1. interstitial H near the interface between nitrided SiO2 and the polar faces of 4H-SiC, in a-SiO2 at a distance of 1.1 Å from interface 1, where the 4H-SiC (0001) Si face meets nitrided SiO2, attached to 1 C when q = +2 and 1 Si when q = -1: HSE06 (remark: one site in one model; this method missed its lab check; includes rebonding) E_opt(0 → -1) above EV of 4H-SiC 3.39 eV, structural relaxation energy after vertical charging, q = 0 to q = -1 1.23 eV, ΔQ (0/-1) 8.9 amu^½ Å